{"compound": "(210) A15 Zr3Sn surface", "space_group": "Pm-3n, #223", "method": "r2SCAN", "electron work function [eV]": 3.81}
{"compound": "(010) intermetallic SrIr surface", "space_group": "Cmcm, #63", "method": "r2SCAN", "electron work function [eV]": 2.44}
{"compound": "praseodymium aluminum silicide (PrAl2Si2)", "space_group": "P-3m1, #164", "system": "(0001) surface plane", "method": "r2SCAN", "electron work function [eV]": 4.34}
{"compound": "niobium boride (Nb2B3)", "space_group": "Cmcm, #63", "system": "(170) surface plane", "method": "r2SCAN", "electron work function [eV]": 4.43}